Simulation summary

LAK on r2SCAN geometries gives a Zn atom (neighbours O at 1.91, 1.94, 2.07 and 2.11 Å; nearest metal Zn at 2.84 Å; 5.12 Å from the defect) at an O vacancy holding two H (charge +1; as H2; the missing O was bonded to 1 In, 1 Ga and 1 Zn; nearest metals In at 2.1 Å, Zn at 2.4 Å, Zn at 2.9 Å, Ga at 3.0 Å and Ga at 3.2 Å) in a-InGaZnO4 (cooling rate 3 K/ps) (remark: not checked against measurements; a learned potential made the glass; it may ionize in a larger cell; the isotropic part lacks core polarization; this form is never the stable one in HSE06) a contact hyperfine coupling to the Zn-67 nucleus of 39.3 MHz, a principal ⁶⁷Zn HFCC (smallest in magnitude) of 38.6 MHz, a principal value of A(⁶⁷Zn) with the second-largest magnitude of 38.6 MHz and a principal ⁶⁷Zn HFCC (largest in magnitude) of 40.7 MHz.